1. Fe2AuCo2NiGa2 [P-4m2, #115]: r2SCAN meta-GGA (remark: doubtful: it relaxed to a cell whose proportions differ from the given one's by over 8%; without LO-TO splitting) highest Γ-point phonon frequency 264 cm^-1
2. CoAgAl2 [Fm-3m, #225]: EAM (force field) (remark: without LO-TO splitting) highest Γ-point phonon frequency 218 cm^-1
3. Ni2AgAl3 [P3m1, #156]: MACE-MPA-0 (machine-learned potential) (remark: without LO-TO splitting) highest Γ-point phonon frequency 307 cm^-1
4. SrCuInS3 [Cmcm, #63]: MACE-MPA-0+D3(BJ) (machine-learned potential) (remark: without LO-TO splitting) highest Γ-point phonon frequency 284 cm^-1
5. Pt2AgCu3Al2 [R3m, #160]: SevenNet-l3i5 (machine-learned potential) (remark: without LO-TO splitting) highest Γ-point phonon frequency 325 cm^-1
6. Sc4Co2Sn5 [C2/m, #12]: GGA-PBEsol (remark: without LO-TO splitting) highest Γ-point phonon frequency 277 cm^-1
7. BaCaNb2O6 [P4/mmm, #123]: SevenNet-0 (machine-learned potential) (remark: without LO-TO splitting) highest Γ-point phonon frequency 658 cm^-1
8. FeGe4S2Te3 [Cm, #8]: SevenNet-l3i5 (machine-learned potential) (remark: without LO-TO splitting) highest Γ-point phonon frequency 232 cm^-1
9. CoTi2O4 [Fd-3m]: MACE-MPA-0 (machine-learned potential) (remark: without LO-TO splitting) highest Γ-point phonon frequency 489 cm^-1
10. W2GaC [P63/mmc, #194]: HSE06 hybrid DFT (remark: without LO-TO splitting) highest Γ-point phonon frequency 654 cm^-1
11. Ta2PtSiGe [I4/m]: GGA-PBEsol (remark: without LO-TO splitting) highest Γ-point phonon frequency 447 cm^-1
12. Ti2FeNi9 [P4/mmm, #123]: EAM (force field) (remark: without LO-TO splitting) highest Γ-point phonon frequency 338 cm^-1
13. Ca4PtAg [C2/c, #15]: PET-OMat-S (machine-learned potential) (remark: without LO-TO splitting) highest Γ-point phonon frequency 210 cm^-1
14. Ti2BiAs [R-3m, #166]: HSE06 hybrid DFT (remark: without LO-TO splitting) highest Γ-point phonon frequency 299 cm^-1
15. SnCdTeSe [P4/mmm]: PET-OMat-S (machine-learned potential) (remark: without LO-TO splitting) highest Γ-point phonon frequency 124 cm^-1
16. C6H8N2O2 [P21/c, #14], at 3 GPa: HSE06+D3(BJ) (remark: without LO-TO splitting) highest Γ-point phonon frequency 3229 cm^-1